* MoAlN2 [P3m1]: PET-MAD-S 1.6 (machine-learned potential) bulk modulus 245 GPa
* rhombohedral SbScSnTe4 [R3m], uniaxially strained by +2% along [0001]: r²SCAN+rVV10 theoretical band gap 0.53 eV
* orthorhombic intermetallic Mn4TlAl [Cmmm]: r2SCAN meta-GGA (remark: doubtful: the reference from which the result counts may be unsound) energy of formation 0.54 eV per atom
* orthorhombic Cu2GeTe3 [Imm2], under biaxial strain of +2% in the (010) plane, other dimensions fixed: HSE06 hybrid DFT theoretical band gap 0.00 eV
* calcite-type BInO3: r2SCAN meta-GGA density 5.474 g/cm³, mean distance to the nearest neighbour 1.538 Å, lattice constant a 4.850 Å, lattice constant c 15.51 Å, mean distance from In to its 6 nearest neighbours 2.174 Å [experiment: a = 4.823, c = 15.456 Å (calcite type)]
* monoclinic Hg2SSe3Te2 [Cm], +1.5% biaxial strain parallel to (001): HSE06+D3(BJ) theoretical band gap 0.84 eV
* tetragonal ZrNi2P2 (zirconium nickel phosphide) [I4/mmm], +1% biaxial strain parallel to (100): CHGNet 0.3.0 (machine-learned potential) volume 13.3 Å³ per atom
* trigonal intermetallic Y3PdAg2 [P-3m1]: HSE06 hybrid DFT energy of formation -0.56 eV per atom
* tetragonal intermetallic Ti4PtAg [P4/mmm]: MACE-MPA-0 (machine-learned potential) (remark: without LO-TO splitting) top optical phonon 301 cm⁻¹
* monoclinic ClF2Na [C2/m]: PET-MAD-S 1.6+D3(BJ) (machine-learned potential) volume 15.9 Å³ per atom
* hexagonal intermetallic PtNi2Cu3 [P-6m2]: MACE-MPA-0 (machine-learned potential) elastic constant C44 43.92 GPa, Poisson's ratio (Hill average) 0.333, longitudinal speed of sound in a polycrystal 4.647 km/s, transverse speed of sound in a polycrystal 2.327 km/s, elastic Debye temperature 334.7 K
* tetragonal MnO6SeSr2 [I4/m], fixed Sr2MnTeO6 cell: GGA-PBEsol net moment 0.30 μB per atom
* tetragonal intermetallic CaHf2Pt3 [P4/mmm]: HSE12s+SOC theoretical band gap 0.00 eV
* triclinic As3PSiSnZn2 [P1]: HSE06 hybrid DFT highest zone-centre vibration of the computed cell 444.6 cm⁻¹, energy of mixing from Zn2SnSiAs4 and Zn2SnSiP4 in the I-4 structure 3.199 meV/atom
* trigonal MoS5Se3W3 [P3m1], uniaxially strained by +1.6% along [11-20]: CHGNet 0.3.0+D3(BJ) (machine-learned potential) volume 18.4 Å³ per atom
* rhombohedral Cd3Hg2Zn2Te7 (cadmium mercury zinc telluride) [R3m]: r2SCAN meta-GGA mean lattice thermal conductivity at 300 K 1.461 W/(m K), lattice thermal conductivity across the c axis at 300 K 1.597 W/(m K), lattice thermal conductivity along the c axis at 300 K 1.189 W/(m K), mean lattice thermal conductivity at 300 K with a single isotope of each element 1.474 W/(m K)
* orthorhombic AlAs4Ga4InP2 [C222]: MS2 (remark: doubtful: it includes the strain energy of another functional's geometry) energy of formation -0.37 eV per atom
* cubic intermetallic TaPtAl [F-43m], uniaxial strain ∥ [110]: -3.6%, transverse dimensions constant: r2SCAN meta-GGA mean distance to the nearest neighbour 2.564 Å, shortest distance from Ta to its first shell of neighbours 2.567 Å, longest distance from Ta to its first shell of neighbours 2.598 Å
* BiSbOS2 [P4/nmm], +3% biaxial strain in the (001) plane, other dimensions held: HISS+SOC theoretical band gap 0.69 eV
* monoclinic AuCl2INaRb3 [Pm]: HSE06 hybrid DFT lowest optical phonon at the zone centre (negative if imaginary) 26.31 cm⁻¹
* rhombohedral NaLiSn2I6 (sodium lithium tin iodide) [R3]: GGA-PBEsol theoretical smallest direct gap 1.597 eV
* tetragonal intermetallic Ti2ZnPb [P4/mmm]: HSE06 hybrid DFT volume 17.7 Å³ per atom
* MgSnAsP [I212121], on the lattice of MgGeAsP: DD-RSH-CAM theoretical smallest direct gap 1.797 eV
* rhombohedral LuSc2Ga2N5 (lutetium scandium gallium nitride) [R-3m]: DFT-LDA (remark: doubtful: it includes the strain energy of another functional's geometry) energy of formation -1.41 eV per atom